Compound	System	Method	Remark	Mean bond length in cation plane 1 from each surface, averaged over both sides [Å]	Mean bond length in cation plane 2 from each surface, averaged over both sides [Å]	Mean bond length in cation plane 3 from each surface, averaged over both sides [Å]	Mean bond length in cation plane 4 from each surface, averaged over both sides [Å]
a free-standing (112) film of 8 cation layers cut from tetragonal (P42/nmc) HfO2	indexed on a 3.6 × 3.6 × 5.2 Å cell, 2×1 cell, bare	r²SCAN+rVV10	not checked against measurements; it may have no barrier to the lower form; only metastable	2.079	2.109	2.159	2.135